Calculated properties

According to DFT (PBEsol), the (11-20) surface of RuAgCu2 (P3m1) (4.0 Å film) has a work function Φ of 4.5 eV.